Computed values

harmonic transition-state theory on r2SCAN+rVV10//rev-vdW-DF2 gives the reaction CH3OH* → CH2OH* + H* on Ru(0001) precovered with 1.3 cod per nm² (1.59 nm² cell, cod: 1,5-cyclooctadiene) (remark: the same calculation in rev-vdW-DF2 missed its lab check on clean surfaces' barriers; any barrier to entering the layer is left out) a log10 of the reactive uptake coefficient at 300 °C, excluding site blocking by the layer of -3.5. harmonic transition-state theory on rev-vdW-DF2 predicts that the reaction CH$_3$OH* → CH$_3$O* + H* on Mo(110) with 1.1 toluene per nm² preadsorbed (A = 1.75 nm²) (remark: this method missed its lab check on clean surfaces' barriers; any barrier to entering the layer is left out) has a log10 of the reactive uptake coefficient at 300 °C, excluding site blocking by the layer of 0.0. harmonic transition-state theory on optB88-vdW//rev-vdW-DF2 gives the loss of one Cl atom from adsorbed RhCl(PF₃)₂ to the Rh(211) surface, leaving Rh(PF₃)₂* and Cl*, at a CO precoverage of 7.3 per nm² (supercell area of 1.78 nm²) (remark: the same calculation in rev-vdW-DF2 missed its lab check on clean surfaces' barriers; may be too fast, as any rise to the separated fragments isn't counted) a log10 of the reactive uptake coefficient at 300 °C, excluding site blocking by the layer of 0.0. harmonic transition-state theory on rev-vdW-DF2 gives the reaction Ir(C2H4)2(Cp)* → Ir(cyclo[CCHCHCHCH])(C2H4)2* + H* on Ir(211) precovered with 7.7 NH per nm² (A = 1.82 nm²) (remark: this method missed its lab check on clean surfaces' barriers; any barrier to entering the layer is left out; may be too fast, as any rise to the separated fragments isn't counted) a log10 of the reactive uptake coefficient at 300 °C, excluding site blocking by the layer of -2.5.